| compound | symmetry | system | theory | net spin on the atom (in its Voronoi cell) [electrons] |
|---|---|---|---|---|
| monoclinic zirconia | P21/c, No. 14 | Ca_Zr–V_O, charge -1, spin 1/2, on the O site with 3 Zr at a mean 2.09 Å, about C1 symmetry, nucleus: Zr with 6 O at 2.05 to 2.27 Å, 3.48 Å from the atom with the most spin | r2SCAN on HSE06 geometries | 0.244 |